Computed values

DFT-r2SCAN predicts that BaSr3Mg2SbAs3 (Cm) (remark: doubtful) has a direction-averaged optical dielectric constant of 7.914 and a mean long-wavelength refractive index of 2.813.
DFT-r2SCAN predicts that ZnCd3Te4 (Amm2) has a direction-averaged optical dielectric constant of 7.102 and a mean long-wavelength refractive index of 2.665.
DFT-PBEsol gives InAl4As3Sb2 (Imm2) (remark: doubtful) a direction-averaged optical dielectric constant of 11.90 and a mean long-wavelength refractive index of 3.450.
DFT-r2SCAN predicts that Mg2NbN3 (Cmcm) has a direction-averaged optical dielectric constant of 6.073 and a mean long-wavelength refractive index of 2.464.
DFT-r2SCAN predicts that Ti2Pt2GeC (R3m) (remark: doubtful) has a direction-averaged optical dielectric constant of 19.14 and a mean long-wavelength refractive index of 4.375.
DFT-r2SCAN predicts that wurtzite-derived Zn2PN3 has a direction-averaged optical dielectric constant of 5.020 and a mean long-wavelength refractive index of 2.241.
DFT-PBEsol predicts that RbO2Cl (Cmcm) has a direction-averaged optical dielectric constant of 2.600 and a mean long-wavelength refractive index of 1.612.
DFT-PBEsol gives Ga4AlAs5 (I-4) (remark: doubtful) a direction-averaged optical dielectric constant of 12.84, an isotropic average of the lattice thermal conductivity tensor at room temperature of 28.33 W/mK, a lattice thermal conductivity κ⊥ (normal to c) at room temperature of 28.39 W/mK, a phonon thermal conductivity along the c-axis at room temperature of 28.20 W/mK, a mean phonon thermal conductivity κph at room temperature, excluding phonon-isotope scattering of 28.68 W/mK and a mean long-wavelength refractive index of 3.584.